Calculated properties

With ωB97M-V//ωB97X-D3(BJ), we obtain for the gas-phase fragmentation [LaCl3(NH3)]⁺ → [LaCl3]⁺ + NH3 (remark: not checked against measurements) an energy of dissociation at 0 K of 1.59 eV.

Calculations on Si(O)H⁻(g) → SiO⁻(g) + H(g) with ωB97M-V//ωB97X-D3(BJ) (remark: not checked against measurements) yield an energy of dissociation at 0 K of 2.85 eV.

Calculations on the gas-phase dissociation Zn(acac)⁺ → Zn + acac⁺ (rearranged) (acac: acetylacetonato) with ωB97M-V//ωB97X-D3(BJ) (remark: not checked against measurements) yield an energy of dissociation at 0 K of 3.14 eV.

Calculations on gas-phase elimination of atomic chlorine from COCl2⁺ yielding ClCO⁺ with ωB97M-V//ωB97X-D3(BJ) (remark: not checked against measurements) yield an energy of dissociation at 0 K of 0.20 eV.

Calculations on the gas-phase dissociation AlMe2(hfac)⁺ → AlMe2 + hfac⁺ (rearranged) (hfac: hexafluoroacetylacetonato) with ωB97M-V//ωB97X-D3(BJ) (remark: not checked against measurements) yield an energy of dissociation at 0 K of 7.23 eV.

With ωB97M-V//ωB97X-D3(BJ), we obtain for the gas-phase dissociation YCl2(NEtMe)⁺ (rearranged) → YCl2 + NEtMe⁺ (rearranged) (remark: not checked against measurements) an energy of dissociation at 0 K of 1.29 eV.

With ωB97M-V//ωB97X-D3(BJ), we obtain for the gas-phase dissociation Mo(PhEt)(CO)⁻ → Mo(CO)⁻ + PhEt (PhEt: ethylbenzene) (remark: not checked against measurements; the double hybrid and the other functionals disagree; a ground state's spin is unsure; spin-contaminated) an energy of dissociation at 0 K of 2.54 eV.

With ωB97M-V//ωB97X-D3(BJ), we obtain for the gas-phase dissociation BMe2(OH)⁺ → BMe(OH)⁺ + CH3 (remark: not checked against measurements) an energy of dissociation at 0 K of 0.61 eV.